Simulation summary

Crystal & Symmetry & Functional & E_form [eV atom⁻¹] \\
\hline
YRu₂P₂ & I4/mmm, tetragonal & GGA-PBEsol & -1.12 \\
KNa₂Li₂Bi₄ & I4mm, tetragonal & r2SCAN+rVV10 & -0.44 \\
CsGaSbBr7 & P21/m & r2SCAN+rVV10 & -1.11 \\
Sc₂MgRe & P4/mmm, tetragonal & r²SCAN & -0.09 \\
Ga₂SiF₆ & Fm3̄m, cubic & HSE06+D3 & -2.59 \\
cubic Laves phase TiCo₂ & - & r²SCAN & -0.22 \\
RbAlTe₂ & I4/mcm, tetragonal & r2SCAN+rVV10 & -0.96 \\
Mg₃CuAl₃Si₂ & P3m1, trigonal & r²SCAN & -0.09 \\
Na₂Li₂MgP₂ & R3̄m, rhombohedral & r2SCAN+rVV10 & -0.63 \\
Bi₂Be₂O₅ & C2/c, monoclinic & r²SCAN & -1.94 \\
LiCuZrI₆ & P3, trigonal & r2SCAN+D4 & -0.93 \\
TlNbO₃ & Pm3̄m, cubic & r²SCAN & -2.23 \\
LiNbWO₆ & R3, rhombohedral & r2SCAN+rVV10 & -2.61 \\
Nb2Te & P4/mmm & r2SCAN+D4 & -0.34 \\
Mg₂VN₃ & Cc, monoclinic & r²SCAN & -1.16 \\
KGe₂SiP₃ & Pmc2₁, orthorhombic & r2SCAN+rVV10 & -0.31 \\
BaInGeH & P3m1 & r²SCAN & -0.57 \\
Si₄OCl₄ & P2/m, monoclinic & r2SCAN+D4 & -1.18 \\
NiAuSn₂ & P6₃/mmc, hexagonal & r²SCAN & -0.17 \\
Hg₂Cd & P6₂22, hexagonal & r²SCAN & 0.02 \\
ScNiGa₅ & P4/mmm, tetragonal & r2SCAN+rVV10 & -0.48 \\
Sc(SCN)S & P4/nmm, tetragonal & r2SCAN+rVV10 & -0.88 \\
LuTeI & P3m1, trigonal & r2SCAN+rVV10 & -1.50 \\
LaAuBi₂ & P4/nmm, tetragonal & r²SCAN & -0.72 \\